In₂Al₂PAs₃ (space group P-4m2, No. 115) by r²SCAN → G_VRH 37.82 GPa, E_VRH 96.05 GPa, elastic stiffness constant C11 128.2 GPa, elastic stiffness constant C12 28.14 GPa, elastic stiffness constant C13 52.64 GPa